r²SCAN run on SnS-type GeS monolayer, strained by -2% along zigzag and clamped along armchair, atoms relaxed from a polar structure (remark: not checked against measurements) finished: in-plane 2D stress along armchair (negative if compressive) = -0.34 N/m, 2D membrane stress in the zigzag (ZZ) direction (+ tensile, − compressive) = -1.13 N/m
r²SCAN run on an SnS-type monolayer of SnTe, at -1% biaxial strain, relaxed from a polar start (remark: not checked against measurements) finished: in-plane 2D stress along armchair (negative if compressive) = -0.36 N/m, 2D membrane stress in the zigzag (ZZ) direction (+ tensile, − compressive) = -0.60 N/m
r²SCAN run on an SnS-type monolayer of SnS, at +2% strain along the zigzag axis with the other axis held, relaxed from a polar start (remark: not checked against measurements) finished: in-plane 2D stress along armchair (negative if compressive) = 0.31 N/m, 2D membrane stress in the zigzag (ZZ) direction (+ tensile, − compressive) = 0.75 N/m
GGA-PBEsol run on SnS-type SnSe monolayer, strained by +4% along zigzag and clamped along armchair, atoms relaxed from a polar structure (remark: not checked against measurements; the polar form is unstable; another form is lower than the polar one) finished: in-plane 2D stress along armchair (negative if compressive) = 0.83 N/m, 2D membrane stress in the zigzag (ZZ) direction (+ tensile, − compressive) = 1.81 N/m
r2SCAN+rVV10 run on SnS-type GeSe monolayer, biaxial strain of +1%, optimized from a polar starting geometry (remark: not checked against measurements) finished: in-plane 2D stress along armchair (negative if compressive) = 0.36 N/m, 2D membrane stress in the zigzag (ZZ) direction (+ tensile, − compressive) = 0.65 N/m